DFT results

## BaCuSbSe3 (P-1, no. 2), Cd replacing Sb, on 1 of 6 sublattice sites
GGA-PBEsol results
substitution energy: -0.51 eV

## Sr4Ag(001) surface (I4/m, no. 87), 8.1 Å thick film
GGA-PBEsol results
surface energy γ: 0.51 J/m2

## PbAt2 (R-3m, no. 166), isolated sheet, 3-layer slab
HSE results
ionization energy: 6.17 eV

## Hf4CN3(110) surface (P4/mmm, no. 123), 6.8 Å thick film
GGA-PBEsol results
remark: doubtful
E_vac − EF: 2.55 eV

## Rb2CaThSe4 (P2/m), neutral Rb vacancy (site 1 of 2), 32-atom cell
r²SCAN results
average outward movement of the atoms coordinating the defect site: 0.037 Å
maximum host-atom displacement Δr_max: 0.131 Å

## AgZnPS4 (I-4)
PET-OMat-S+D3(BJ) (machine-learned potential) results
ΔHf: -0.44 eV/atom

## Ga5AlP4Sb2 (Pmm2, no. 25), Si replacing Sb, on 1 of 8 sublattice sites
GGA-PBEsol results
computed largest Eg near the Fermi energy: 0.251 eV
computed energy of the lowest unoccupied state relative to the highest occupied state: 0.000 eV

## LuOBr (R-3m, no. 166), isolated sheet, 1-layer-thick film
MS0 results
electron effective mass m*: 0.89 m_e

## Co2NiGa3(110) surface (P4/mmm, no. 123), 5.9 Å thick film
r²SCAN results
average nearest-neighbour interatomic distance: 2.437 Å
film thickness t from the outermost nuclear positions: 4.217 Å
shortest nearest-neighbor distance: 2.392 Å

## FeSb2O6 (P42/mnm), (100) surface, 7.0 Å film
GGA-PBEsol results
surface energy γ: 1.09 J/m2

## NiSnBi(11-20) surface (R-3m, no. 166), 4.2 Å thick film
DFT-LDA results
remark: doubtful
average DOS within approximately ±0.2 eV of the Fermi level: 0.408 states/eV per atom

## Ti3C2O (C2/m, no. 12), Sn replacing Ti (site 1 of 2), on 1 of 18 sublattice sites
PET-MAD-S 1.6 (machine-learned potential) results
substitution energy: 5.88 eV

## ordered Si0.5Ge0.375Sn0.125 (Cmm2, no. 35), neutral Ge vacancy (next to 1 Ge, 2 Si and 1 Sn), vs. pure elements, 32 atoms/cell
HSE results
remark: doubtful: it includes the strain energy of another functional's geometry
formation energy: 2.87 eV

## stannite-type Cu2ZnGeTe4, Zr replacing Zn, on 1 of 4 sublattice sites
WC results
remark: doubtful: it includes the strain energy of another functional's geometry
substitution energy: -0.15 eV

## FeBi2F8(010) surface (C2/m, no. 12), 11.0 Å thick film
GGA-PBEsol results
magnetic moment: 0.36 Bohr magnetons per atom

## Na2FeSe2 (Ibam, no. 72), Ga replacing Fe, on 1 of 6 sublattice sites
GGA-PBEsol results
remark: not the ground state
total magnetization of the cell: 19 Bohr magnetons
maximum atom-resolved spin moment: 3.135 Bohr magnetons